DFT results

## yttrium pentaphosphide (P21/m, #11), (10-2) surface, terminated by half a plane of P, with YP2 beneath
r2SCAN results
surface energy: 0.93 J/m2

## K2Cu3(SeO3)4 (P-1), (01-1) surface, ending in O over Se
r2SCAN results
surface energy: 0.21 J/m2